DFT results

crystal & space group & theory & computed band gap [eV] \\
\hline
Pd3 Sc1 Si2 & C2/m & DFT (r2SCAN) & 0.0 \\
C1 Zr2 & R$\bar{3}$m & DFT (r2SCAN) & 0.0 \\
Ba1 C2 F6 O6 S2 & C2/c & hybrid DFT (HSE06) & 8.5 \\
Ag2 Ge1 Mn1 S4 & I$\bar{4}$ & hybrid DFT (HSE06) & 2.3 \\
N8 O6 P6 Sr3 & P$\bar{3}$ & hybrid DFT (HSE06) & 6.0 \\
Hf1 Nb3 V8 & P3m1 & DFT (r2SCAN) & 0.0 \\
Na$_{2}$Cu$_{3}$(SeO$_{3}$)$_{4}$·4H$_{2}$O & P2$_{1}$/c & hybrid DFT (HSE06) & 4.1 \\
Ca2 O16 Zr7 & R$\bar{3}$ & GW (G0W0@r2SCAN) & 6.0 \\
InAsO3 & R3m & hybrid DFT (HSE06) & 4.3 \\
Np1 Rb3 Sc2 Te6 & C2/m & r2SCAN+rVV10 & 1.0 \\
Hg1 Sb4 Se7 & P$\bar{3}$m1 & hybrid DFT (HSE06) & 0.3 \\
Ca1 Mn2 Sb2 & P$\bar{3}$m1 & r2SCAN+rVV10 & 0.4 \\